CdGa18P18S (R3, #146) (start: r²SCAN) was studied in GW (G0W0 from r²SCAN), where its calculated band gap Eg equals 2.42 eV.
Within G0W0 with spin-orbit coupling, NaBi4Mg2O4F9 (Cmc21, #36) is found to have a calculated band gap Eg of 4.76 eV.